Computed values

Compound	Space group	Theory	Remark	Result
TaPd6Bi	P4/mmm	SevenNet-0 (machine-learned potential)	without LO-TO splitting	top optical phonon 176 cm⁻¹
Sr2NiPtO6	P-3m1	LDA+U	-	mean electron mass 1.19 electron masses
Fe10CoPd	C2/m	r2SCAN+rVV10	-	net moment 2.5 μB per atom
LaPt4Si	Cmmm	r2SCAN	-	density of states within about 0.2 eV of the Fermi level 0.416 states/eV per atom